DFT results

We ran HSE06 on neutral antisite Y on the In sublattice (site 2 of 3) in Y6In5Ga (C2/m, No. 12) (36-atom simulation cell) and found that its DOS near E_F (about ±0.4 eV) is 0.547 states/eV per atom.

When Ti3Ni2Zn (P4/mmm) is calculated with PBEsol, the DOS near E_F (about ±0.4 eV) is 1.253 states/eV per atom.

When a neutral missing Pt atom (site 1 of 5) in Sc3TaPt12 (P4/mmm, No. 123) (32-atom simulation cell) is calculated with r2SCAN-L, the DOS near E_F (about ±0.4 eV) is 0.460 states/eV per atom.

When neutral O at an interstitial site in Rh3Zn (I4/mmm, No. 139) (32-atom simulation cell) is calculated with r2SCAN, the DOS near E_F (about ±0.4 eV) is 0.834 states/eV per atom.

When TaMo3S7Se (P3m1, No. 156) is calculated with HSE06+D3(BJ), the DOS near E_F (about ±0.4 eV) is 0.155 states/eV per atom.

When a neutral missing Ga atom (site 3 of 3) in La2Ir3AgGa4 (P-4m2, No. 115) (30-atom simulation cell) is calculated with r2SCAN, the DOS near E_F (about ±0.4 eV) is 0.603 states/eV per atom.

We ran WC on Mg6YTi (P4/mmm, No. 123) and found that its DOS near E_F (about ±0.4 eV) is 0.821 states/eV per atom, its spin polarisation in the vicinity of the Fermi level is 2.54 % and its highest spin moment of any atom is 1.231 μ_B.

When Al substituting for Si in TiTa2Si2 (P4/mbm, No. 127) (substituted fraction x = 1/12) is calculated with HSE06, the DOS near E_F (about ±0.4 eV) is 0.215 states/eV per atom.